First-principles data

With PBEsol ΔSCF on r2SCAN+rVV10 geometries, we obtain for an O atom (in C4H11O3Si; bonded to C and Si) of the adsorbed product of the step O-Si(OEt)3* + H2O → O-Si(OH)(OEt)2* + EtOH (earlier: Si(OEt)4 binds at O-H and loses OEt as EtOH) on α-cristobalite SiO2(101) with 4.9 single silanols per nm² (coverage 0.61 per nm²) (remark: not checked against measurements; the product may have lower forms) an O 1s binding energy minus that of O attached to C and Si in gas-phase Si(OC2H5)4 of 0.33 eV.
Calculations on an unsupported ultrathin film of rutile-phase TiO2 (P42/mnm) consisting of 6 cation planes parallel to (100) (2×2 lateral supercell (A = 54 Å²), top and bottom surfaces each carrying 8 H2O) with one-shot HSE06 on r2SCAN+rVV10 orbitals and geometries (remark: not checked against measurements; some molecules are loosely bound and turn easily; sensitive to the arrangement of H) yield a change in ionization potential relative to the bare film (from the bulk VBM, averaged over both surfaces) of -1.47 eV.
With optB88-vdW//r2SCAN+rVV10, we obtain for HfI4 adsorbed on clean Ru(0001) surface (simulation cell cross-section 1.01 nm²) (remark: not checked against measurements) an adsorption energy of the intact molecule, negative when bound of -4.68 eV.
Calculations on the transition state of the gas-phase protolysis RhCp(CO)2 + HI → RhI(CO)2 + CpH (via the spin-singlet route) with ωB97X-D3(BJ) yield an interatomic distance R(H-C) of the incipient bond of 1.34 angstrom and a Mayer bond index for the forming H-C bond of 0.47.
Calculations on SiF on Mo(110) with 14.3 preadsorbed Si atoms per nm² (cell cross-section 1.12 nm^2) with rev-vdW-DF2 yield a net adsorbate charge (Bader partitioning of the electron density) of 0.05 e, a ΔΦ (after minus before adsorption) of 0.04 eV and an ω_max of the adsorbate (harmonic) of 843 cm-1.
Calculations on Sc dopant on the Ti sublattice at the (100)-plane 180° domain wall in tetragonal PbTiO3 (a, b lattice-matched to SrTiO3, defect charge -1 e, position (0.5, 0.5, 0.5) in fractions of the non-polar parent unit cell, 1 defect/65 Å² of domain wall, wall constrained to stay flat while moving) with LDA on r2SCAN+rVV10 geometries (remark: not checked against measurements; uncorrected for its images' field, which can attract the wall; may not be converged with the cell's length) yield a migration barrier for the domain-wall step through the defect, easier direction of 0.234 eV, a ΔE‡ of the domain-wall step through the defect, harder direction of 0.235 eV, a highest overall energy barrier for domain-wall motion past the defect in the easier direction of 0.470 eV and an Ea for domain-wall motion past the defect (overall, hard direction) of 0.471 eV.
Calculations on a Ga atom (neighbours O at 1.83, 1.83 and 1.88 Å; nearest metal Ga at 3.14 Å; 1.73 Å from the defect) with the most spin in its sphere at an O vacancy (charge +1; the missing O was bonded to 2 Ga and 2 Zn; nearest metals Ga at 1.7 Å, Zn at 2.1 Å, Zn at 2.3 Å, Ga at 2.6 Å and Zn at 3.5 Å) in low-density amorphous structure of InGaZnO4 at 5.24 grams per cubic centimetre with r²SCAN (remark: not checked against measurements; a learned potential made the glass; the structure isn't a minimum in HSE06; this method's Ga and In couplings were 30 to 70% too small in two measured radicals; the isotropic part lacks core polarization; this form is never the stable one in HSE06) yield an isotropic hyperfine parameter for ⁶⁹Ga of 1853 MHz, a ⁶⁹Ga hyperfine tensor principal component with the smallest absolute value of 1786 MHz, an intermediate-magnitude principal component of the gallium-69 hyperfine interaction of 1789 MHz and a largest-magnitude principal value of the ⁶⁹Ga hyperfine tensor of 1984 MHz.
Calculations on charge-compensated Zn-doped HfO2, space group Pbcn (No. 60), 9.38% cation-site doping, 4.69% of O sites vacant (cell and ions relaxed to zero stress, single Hf29Zn3O61 SQS cell) with r2SCAN+rVV10 (remark: not checked against measurements) yield a pseudocubic lattice parameter, shortest axis of 4.916 angstrom, an intermediate pseudocubic lattice parameter of 5.195 angstrom and a longest pseudocubic axis of 5.670 angstrom.
Calculations on an undercoordinated Si site (one dangling bond, three bonds to O) occupied by P instead of Si near the interface of SiO2 on {0001}-oriented 4H-SiC (4.6 Å into the amorphous SiO2 from interface 1, the Si face (0001) of 4H-SiC against SiO2) with r²SCAN (remark: one site in one model; not checked against measurements) yield a passivation reaction energy (negative if exothermic) exchanging atoms with black P and Si (Fermi level at mid-gap of 4H-SiC) of 0.87 eV.
With rev-vdW-DF2, we obtain for the SiCl3–TiSi2(131) adsorption system (Strukturbericht C54 substrate, Si/Ti termination, Miller indices in the a < b < c setting) (remark: some starts fell apart, so it may be short-lived) a net adsorbate charge (Bader partitioning of the electron density) of -0.81 e, a ΔWF on adsorption, 1.11 nm² per adsorbate of 0.51 eV and an ω_max of the adsorbate (harmonic) of 496 cm-1.
Calculations on the gas-phase dissociation AsCl2(NEt2)⁻ → AsCl2⁻ + NEt2 with ωB97M-V//ωB97X-D3(BJ) (remark: not checked against measurements; a ground state's spin is unsure) yield a dissociation energy at 0 K of 2.11 eV.
With r²SCAN, we obtain for Cl in an interstitial position (Cl_i) in Al3Os2 in I4/mmm (remark: not checked against measurements) a formation energy above that of the most favorable Cl site, at the Os-rich extreme where the formation energy of a native defect falls to zero of 2.31 eV, a formation energy above that of the most favorable Cl site, at the Al-rich extreme where the formation energy of a native defect falls to zero of 2.20 eV and a defect formation energy relative to the lowest-energy Cl site, with chemical potentials halfway between their extremes of 1.79 eV.
Calculations on a dangling bond on a Si atom back-bonded to three Si atoms, with H added, near the interface between HfO2 and Si(001) (at a depth of 0.7 Å in Si, measured from interface 2 between its lower (001) face and HfO2) with HSE06 (remark: one site in one model; a lower structure may be missing; this method missed its lab check) yield a passivation energy relative to H2 molecules (negative if exothermic) with the Fermi level at Si midgap of -0.65 eV.
Calculations on an In atom (bonded to 5 O; to 6 O without the defect; 3.66 Å from the defect) at an O vacancy (charge +2; the missing O was bonded to 2 In and 2 Zn; nearest metals Zn at 2.1 Å, In at 2.1 Å, In at 2.5 Å, Zn at 2.7 Å and Zn at 3.3 Å) in amorphous In-Ga-Zn oxide (In:Ga:Zn = 1:1:2) with LAK on r2SCAN geometries (remark: such values missed their lab check, which had only other elements; a learned potential made the glass) yield a ¹¹⁵In nuclear quadrupole coupling constant (C_Q) of -147 MHz.
Calculations on C in an interstitial position (C_i) in alpha-gallium mononitride (under the most favourable growth conditions for the dopant, Δμ_C = 0 eV relative to the elemental phase) with r2SCAN with HSE06 band edges (remark: a lower state may be missing; an unsure finite-size correction; not checked against measurements) yield a formation energy E_f of the defect with charge +4 for a Fermi level at the top of the valence band of 1.53 eV and a formation energy E_f of the defect with charge +3 for a Fermi level at the top of the valence band of 2.62 eV.
Calculations on the reaction AlClI(g) + e⁻ → AlCl⁺(g) + I⁻(g) + e⁻ with ωB97M-V//ωB97X-D3(BJ) (remark: not checked against measurements) yield a thermochemical threshold at 0 K of 7.70 eV.
With r2SCAN+rVV10, we obtain for HCOOH adsorbed on silicon (100)-(2×1) with one OH and one H on every dimer, the OH groups lined up on the same side of the row (not dissociated, surface concentration 0.85E14 cm-2) (remark: not checked against measurements; at best metastable, as a reacted form is lower in r2SCAN+rVV10) a ΔE_ads (negative means binding) of -0.73 eV.
With r2SCAN+rVV10, we obtain for the reaction ZnCl2(NMe3)* + NMe3(g) → ZnCl2(NMe3)2* at a top Zn atom (originally bonded to 3 O) on ZnO(10-10) (wurtzite, P6_3mc, bare surface) (1.34 nm^2 surface supercell) (remark: not checked against measurements; a state may be metastable) a ligand uptake energy (negative = exothermic) of -0.61 eV.
Calculations on the gas-phase reaction Al(CH3)2Cl + CH3OH → Al(CH3O)(CH3)Cl + CH4 with ωB97M-V//ωB97X-D3(BJ) yield a H(products) − H(reactants) at 298 K of -139.3 kJ/mol, a ΔG_rxn (100 °C, 1 bar) of -129.0 kJ/mol, a ΔG_rxn (200 °C, 1 bar) of -126.0 kJ/mol, a ΔG_rxn (300 °C, 1 bar) of -122.8 kJ/mol and a ΔG_rxn (400 °C, 1 bar) of -119.6 kJ/mol.
With r2SCAN+rVV10, we obtain for regular Zn-O bond near the a-Al2O3/a-InGa3Zn2O8 interface (1.6 Å into the amorphous InGa3Zn2O8 from interface 1, total charge 0, reaction: Zn-O + H2O → Zn-OH + H-O) (remark: one path at one site in one model; the bonds that change differ from those named; not checked against measurements) an EIS − E(site⁰) − E(H2O, gas) of -0.82 eV, a transition-state energy relative to the isolated neutral site and gas-phase H2O of -0.02 eV and a final-state energy on the reaction path, measured from the unreacted neutral site and isolated H2O of -0.52 eV.
With scalar-relativistic MP2, we obtain for an isolated pair of neutral Cl and Cr atoms (lowest electronic state found, head-on collision, by centre-of-mass energy) (remark: not checked against measurements) a minimum interatomic separation R_min in a collision at 1 eV of 1.627 angstrom, a minimum interatomic separation R_min in a collision at 3 eV of 1.557 angstrom, a minimum interatomic separation R_min in a collision at 10 eV of 1.403 angstrom, a minimum interatomic separation R_min in a collision at 30 eV of 1.184 angstrom, a minimum interatomic separation R_min in a collision at 100 eV of 0.908 angstrom and a minimum interatomic separation R_min in a collision at 300 eV of 0.699 angstrom.
With rev-vdW-DF2//r2SCAN+rVV10, we obtain for the reaction O-H* + O-MoO2Cl* → (O)2MoO2* + HCl (later ligand exchange; following O-H* + MoO2Cl2 → O-MoO2Cl* + HCl; the grafted Mo is bonded to two O of the surface) on hydroxylated monoclinic HfO2(-111), with 2.3 terminal OH and 2.3 bridging OH per nm² (1.31 nm² cell) (remark: not checked against measurements) a net reaction energy to the desorbed, separated products of 1.70 eV, an overall reaction energy to separated products, best site found of 1.49 eV and a ΔE_rxn (adsorbed products, before desorption) of 2.70 eV.
With ωB97X-D3(BJ), we obtain for the gas-phase reaction MoOCl4 + C6H5OH → Mo(OC6H5)(OH)Cl4 (second reactant: a molecular model of a phenolic hydroxyl; surface modeled: an oxidised carbon mask, or a resist) a Hirshfeld partial charge on the Mo atom of the first reactant of 0.82 e, a H–O bond length (reacting bond, second reactant) of 0.96 angstrom and a Mayer bond order of the reacting H-O bond in the second reactant of 0.96.
Calculations on an O atom (bonded to 3 In; 3.55 Å from the defect) at interstitial H (charge -1; as H on metal; nearest metals In at 2.0 Å, In at 2.0 Å, In at 2.5 Å, In at 3.0 Å and Zn at 3.1 Å) in amorphous In-Ga-Zn-O (In:Ga:Zn = 10:1:1) with LAK on r2SCAN geometries (remark: such values missed their lab check; a learned potential made the glass; usually not the lowest form at this charge) yield a C_Q (e²qQ/h) of ¹⁷O of 3.76 MHz.